Task: estimate the r2SCAN+D3(BJ) result for LuInCl6 in C2/c.
Answer: volume 27.4 Å3/atom